Simulation summary

| Formula | Method | Remark | Forward barrier E$_a$,fwd, referenced to the adsorbed reactant [eV] |
|---|---|---|---|
| the reaction Al(CH3)Cl* → Al(CH3)* + Cl* on Ru(0001) | rev-vdW-DF2 | this method missed its lab check | 0.01 |
| the reaction SiHF* → SiF* + H* on Mo(321) | r2SCAN+rVV10//rev-vdW-DF2 | the same calculation in rev-vdW-DF2 missed its lab check | 0.02 |